Si-doped t-ZrO$_2$ (P42/nmc, 6.25% Si on cation sites), +2% biaxial strain relative to the polar phase's (111) plane, lowest-energy orientation for this phase, one Zr$_{30}$Si$_2$O$_{64}$ SQS cell
functional: r2SCAN+rVV10
remark: the tetragonal cell is distorted, and is tetragonal only on average
mean atomic charge of Si from Bader analysis: 3.31 e
mean atomic charge of Zr from Bader analysis: 2.69 e
mean atomic charge of O from Bader analysis: -1.37 e

polar Pca2₁ phase of HfO$_2$ with 6.25 cat.% Si, (111) film, +1% epitaxial strain, one Hf$_{30}$Si$_2$O$_{64}$ SQS supercell
functional: r2SCAN+rVV10
mean atomic charge of Si from Bader analysis: 3.30 e
mean atomic charge of Hf from Bader analysis: 2.73 e
mean atomic charge of O from Bader analysis: -1.38 e